1. Sr2ZrTiO6 in P4/mbm, no. 127: PBEsol energy of formation -3.30 eV per atom
2. Ga8Te2Se3S3 in P3m1, no. 156: PBE+D3(BJ) energy of formation -0.52 eV per atom
3. ZnTiCl6 in R-3, no. 148: PBE (remark: doubtful: it includes the strain energy of another functional's geometry) energy of formation -1.32 eV per atom
4. AuInO3 in C2/c, no. 15: SevenNet-0 (machine-learned potential) energy of formation -0.82 eV per atom